Calculated properties

Ga1 Pd3 Sr2 (P6$_3$/mmc, #194) by DFT-r2SCAN → closest Pd–Ga contact distance 2.70 angstrom, closest Sr–Pd contact distance 3.17 angstrom
Ca1 Co2 Ge1 Si1 (I4mm, #107) by DFT-r2SCAN → closest Co–Si contact distance 2.24 angstrom, closest Co–Ge contact distance 2.32 angstrom, closest Ca–Ge contact distance 3.05 angstrom
C1 Te2 V2 (R$\bar{3}$m, #166) by r2SCAN+rVV10 → closest V–C contact distance 2.12 angstrom, closest V–Te contact distance 2.71 angstrom
B4 V1 Zr1 (P6/mmm, #191) by DFT-r2SCAN → smallest boron–boron separation d$_{min}$ 1.78 angstrom, closest V–B contact distance 2.32 angstrom, closest Zr–B contact distance 2.53 angstrom
Hf3 Nb1 Zn8 (P3m1, #156) by DFT-r2SCAN → smallest zinc–zinc separation d$_{min}$ 2.49 angstrom, closest Hf–Zn contact distance 2.93 angstrom, closest Nb–Zn contact distance 2.97 angstrom
Br6 Ca1 Cs1 Ti1 (C2, #5) by r2SCAN+U+rVV10 → closest Ti–Br contact distance 2.59 angstrom, closest Ca–Br contact distance 2.86 angstrom, closest Cs–Br contact distance 3.56 angstrom
Al1 Ca1 Ga1 La1 (F$\bar{4}$3m, #216) by DFT-r2SCAN → closest Ca–Al contact distance 3.24 angstrom, closest Ca–Ga contact distance 3.24 angstrom, closest La–Ga contact distance 3.24 angstrom
Al1 B1 W2 (P6$_3$/mmc, #194) by DFT-r2SCAN → closest W–B contact distance 2.15 angstrom, closest W–Al contact distance 2.76 angstrom
Al1 Cl4 Hg2 Sb1 (Pbcn, #60) by r2SCAN+rVV10 → closest Al–Cl contact distance 2.12 angstrom, closest Hg–Sb contact distance 2.68 angstrom
C6H6CoNO3P (P-1) by r2SCAN+rVV10 → closest H–C contact distance 1.08 angstrom, closest N–C contact distance 1.34 angstrom, smallest carbon–carbon separation d$_{min}$ 1.38 angstrom, closest P–O contact distance 1.53 angstrom, closest Co–O contact distance 1.93 angstrom
Ag2ReF7 (C2/c) by DFT-r2SCAN → closest Re–F contact distance 1.95 angstrom, closest Ag–F contact distance 2.42 angstrom
Au1 Mg3 Pd2 (P4/mmm, #123) by DFT-r2SCAN → closest Mg–Pd contact distance 2.74 angstrom, closest Mg–Au contact distance 2.82 angstrom
Ag2 Al3 Zn2 (P2$_1$/c, #14) by DFT-r2SCAN → closest Zn–Al contact distance 2.65 angstrom, closest Ag–Al contact distance 2.68 angstrom
Cu9 Dy1 Mg2 (P6$_3$/mmc, #194) by DFT-r2SCAN → smallest copper–copper separation d$_{min}$ 2.45 angstrom, closest Dy–Cu contact distance 2.86 angstrom, closest Mg–Cu contact distance 2.87 angstrom
Al1 Au2 Y1 (R$\bar{3}$m, #166) by DFT-r2SCAN → closest Au–Al contact distance 2.69 angstrom, closest Y–Au contact distance 3.04 angstrom
Na1 O6 Pb2 Pu1 (R3, #146) by r2SCAN+U → closest Pu–O contact distance 2.00 angstrom, closest Na–O contact distance 2.32 angstrom, closest Pb–O contact distance 2.52 angstrom
Ag1 As1 Mg1 O4 (I$\bar{4}$, #82) by DFT-r2SCAN → closest As–O contact distance 1.69 angstrom, closest Mg–O contact distance 1.95 angstrom, closest Ag–O contact distance 2.40 angstrom
Y4RhIr3 (P4/mmm) by DFT-r2SCAN → closest Y–Ir contact distance 2.96 angstrom, closest Y–Rh contact distance 2.96 angstrom
Al10 Rh2 Y1 (Cmcm, #63) by DFT-r2SCAN → closest Rh–Al contact distance 2.57 angstrom, smallest aluminum–aluminum separation d$_{min}$ 2.64 angstrom, closest Y–Al contact distance 3.13 angstrom
Cs2 H1 Sb1 Sn1 (P2$_1$/m, #11) by r2SCAN+rVV10 → closest Sn–H contact distance 1.83 angstrom, closest Sn–Sb contact distance 2.91 angstrom, closest Cs–H contact distance 2.92 angstrom
Cu1 Ni5 Si3 (P6$_3$/mcm, #193) by DFT-r2SCAN → closest Ni–Si contact distance 2.23 angstrom, closest Ni–Cu contact distance 2.46 angstrom, smallest nickel–nickel separation d$_{min}$ 2.46 angstrom
Cl5 Cs1 La1 Na1 (C2/c, #15) by r2SCAN+rVV10 → closest Na–Cl contact distance 2.64 angstrom, closest La–Cl contact distance 2.77 angstrom, closest Cs–Cl contact distance 3.42 angstrom
F6 Fe1 (C2/c, #15) by r2SCAN+U+rVV10 → smallest fluorine–fluorine separation d$_{min}$ 1.40 angstrom, closest Fe–F contact distance 1.71 angstrom
Cl3 Cs1 Pd1 (Ibam, #72) by r2SCAN+rVV10 → closest Pd–Cl contact distance 2.28 angstrom, closest Cs–Cl contact distance 3.49 angstrom
Y4IrPd2 (R-3m) by DFT-r2SCAN → closest Y–Ir contact distance 2.96 angstrom, closest Y–Pd contact distance 2.96 angstrom
As1 P1 Zr1 (Pnma, #62) by DFT-r2SCAN → smallest arsenic–arsenic separation d$_{min}$ 2.54 angstrom, closest Zr–P contact distance 2.73 angstrom
Se6 Tl2 Y2 Zr1 (C2/m, #12) by r2SCAN+rVV10 → closest Zr–Se contact distance 2.71 angstrom, closest Y–Se contact distance 2.85 angstrom, closest Tl–Se contact distance 3.23 angstrom
As3 Mo3 Sr2 (P$\bar{6}$m2, #187) by DFT-r2SCAN → smallest molybdenum–molybdenum separation d$_{min}$ 2.65 angstrom, closest Mo–As contact distance 2.71 angstrom, closest Sr–As contact distance 3.04 angstrom
FeVO4 (C2/m) by r2SCAN+U → closest V–O contact distance 1.65 angstrom, closest Fe–O contact distance 1.92 angstrom
Ag6 Ga1 In5 (Immm, #71) by DFT-r2SCAN → closest In–Ga contact distance 2.95 angstrom, closest Ag–In contact distance 2.98 angstrom
Li6 Np1 O6 (R$\bar{3}$m, #166) by r2SCAN+U → closest Li–O contact distance 1.94 angstrom, closest Np–O contact distance 2.08 angstrom
Mg2CuAl (P4mm) by DFT-r2SCAN → closest Cu–Al contact distance 2.53 angstrom, closest Mg–Cu contact distance 2.75 angstrom, closest Mg–Al contact distance 2.99 angstrom